Calculations on In substituting for Ge (3-fold site) in Ge2SbSe3 (P-1) (1 in 12) with HSEsol yield a DOS within ~0.4 eV of E_F of 0.185 states/eV per atom. Calculations on W3SnS7Se (P3m1) with HISS yield a DOS within ~0.4 eV of E_F of 0.018 states/eV per atom. Calculations on Ca6PdAu5 (C2/m, No. 12) with DFT (r2SCAN) yield a DOS within ~0.4 eV of E_F of 0.550 states/eV per atom. Calculations on an Al-on-In substitution (AlIn) in HfRuRhIn (F-43m, No. 216) (1 in 8) with optPBE-vdW yield a DOS within ~0.4 eV of E_F of 0.194 states/eV per atom.